Within DFT-r2SCAN, interstitial F next to interstitial O in diamond-cubic Ge (space group Fd-3m) (at the measured lattice, charge +1, Cs symmetry, atom: the defect's F, with 2 Ge as neighbours) is found to have an ω$_{E}$ (stiffest axis, all other atoms clamped) of 474 cm⁻¹, an Einstein-oscillator wavenumber ν̃_E for one atom vibrating along its second-stiffest axis in an otherwise rigid lattice of 280 cm⁻¹ and a ν̃_E (softest axis, all other atoms fixed) of 130 cm⁻¹.
Within HSE06 at r²SCAN's lattice, phosphorus on the carbon site paired with vanadium on the silicon site in 4H-carborundum (4H polytype, charge +2, C3v symmetry, atom: the defect's P, with 3 Si and 1 V as neighbours) is found to have an ω$_{E}$ (stiffest axis, all other atoms clamped) of 445 cm⁻¹.